Calculated properties

[DFT-PBEsol] OH-terminated α-cristobalite SiO2(101) with 4.9 single Si-OH groups per nm², band of the bend of OH bonded to Si (mixed with the Si-O stretch of OH bonded to Si; motion of the slab's own bonds; the higher in wavenumber of 2 such; 2 modes per cell) at the reacting site before the step O-SiMe3* + HfCl4 → O-HfCl3* + SiMe3Cl (earlier: SiMe3(NMe2) binds at O-H and loses NMe2 as HNMe2), in-plane cell area of 1.6 nm² (remark: such values missed their lab check in r2SCAN+rVV10): intensity-weighted average harmonic wavenumber = 978 1/cm